Computed values

* stannite Cu2SiTe4Zn: GW (G0W0@r2SCAN) calculated smallest direct gap 1.024 eV [experiment: band gap = 1.47 eV (tetragonal)]